DFT results

Q: What does DFT (PBE) give for a sheet of BiSbTe3 (isotropic in-plane strain of -0.5%)?
A: The IP is 5.10 eV.

Q: What does HSE06@PBE give for a sheet of Mo2S3Te (-1.5% biaxial strain in its plane)?
A: The IP is 5.44 eV.

Task: estimate the SCAN result for a sheet of TiSn2S3Se3 (uniaxially strained by +1% along a shortest lattice vector) (remark: doubtful).
Answer: IP 6.41 eV

Task: estimate the DFT (PBE) result for a sheet of AgNbCl6.
Answer: IP 6.60 eV

Task: estimate the RPBE result for a sheet of HgGeTe2 (+1.2% biaxial strain in its plane) (remark: doubtful).
Answer: IP 5.29 eV

Q: What does r2SCAN meta-GGA give for a sheet of CuInP2Se6 (-1% uniaxial strain along a shortest lattice vector)?
A: The IP is 5.11 eV.

Task: estimate the HSE06@PBE result for a sheet of HfO2.
Answer: IP 9.10 eV

Task: estimate the HSE06 hybrid DFT result for a sheet of TiSSe (in the ZrSSe lattice) (remark: doubtful).
Answer: IP 6.34 eV

Task: estimate the DFT (PBEsol) result for a sheet of MoSSe (remark: doubtful).
Answer: IP 6.05 eV

Task: estimate the HSEsol result for a sheet of Zr2S3Se.
Answer: IP 6.57 eV

Task: estimate the optB88-vdW result for a sheet of Ge2PBr.
Answer: IP 5.63 eV

Q: What does DFT (PBE) give for a sheet of NbReS3Se (remark: doubtful)?
A: The IP is 5.74 eV.

Task: estimate the DFT (PBEsol) result for a sheet of InGaTe2 (remark: doubtful).
Answer: IP 5.37 eV

Q: What does DFT (PBE) give for a sheet of SnO?
A: The IP is 5.25 eV.

Q: What does HSEsol give for a sheet of InGaSe2 (remark: doubtful)?
A: The IP is 6.40 eV.

Q: What does r2SCAN+D3(BJ) give for a sheet of ZnCl2?
A: The IP is 8.15 eV.